Nb1 S4 Te1 (P-1); r²SCAN+rVV10; hull distance 80 meV/atom; cohesive energy of the solid 4.17 eV/atom; mass density 4.02 g/cm3; formation energy E_f calculated with spin–orbit coupling (SOC) -0.568 eV/atom
Ag1 Ca5 Sn4 (P4/mmm); DFT-r2SCAN; mean Bader effective charge QB of Ca 1.32 e; mean Bader effective charge QB of Ag -1.24 e; mean Bader effective charge QB of Sn -1.35 e
CrN2 (P63/mmc); DFT-HSE06; calculated Eg^dir 0.72 eV; calculated Eg (with SOC) 0.69 eV
Ti8NiAu3 (P4/mmm); DFT-r2SCAN; magnetic moment 0.00 μB per atom
Al8 Eu3 Gd1 (R3m), recoil-free γ-ray resonance absorption by europium-151; DFT-r2SCAN; mean IS (vs. EuF3) -6.3 mm/s
GaTa2F11 (Ibam); DFT-r2SCAN; VB1–VB2 splitting 0.03 eV
Ba1 Pt2 Zn4 (P4_2/mnm); DFT-r2SCAN; Re(ε) at 633 nm 1.5; imaginary part of the dielectric function at 633 nm 24
H4 O8 P2 Sr1 (P1); r²SCAN+rVV10; calculated bandgap 6.33 eV
C2 Ga1 Nb4 Sn1 (P-6m2); DFT-r2SCAN; DOS at the Fermi level (SOC included) 0.44 per eV per atom
Al8 Fe4 Sc1 (I4/mmm); DFT-r2SCAN; ωp 3.94 eV; rms Fermi velocity ⟨v_F²⟩^(1/2) 4.39 ×10⁵ m/s; ρ0λ product 15.5 ×10⁻¹⁶ Ω m²; min. plasma freq. 2.94 eV; maximum plasma frequency 4.36 eV; ρλ along the most favorable axis 12.9 ×10⁻¹⁶ Ω m²
ZrNi3Zn9 (C2/m); DFT-r2SCAN; Im ε_inter at ħω = 3 eV 13; Im ε_inter at ħω = 5 eV 8.4
Ba3 In4 Zn2 (C2/m); DFT-r2SCAN; elastic modulus c44 27.8 GPa; elastic modulus c55 17.8 GPa; elastic modulus c66 24.6 GPa; elastic modulus c15 -6.1 GPa; elastic modulus c25 -0.4 GPa; elastic modulus c35 -8.5 GPa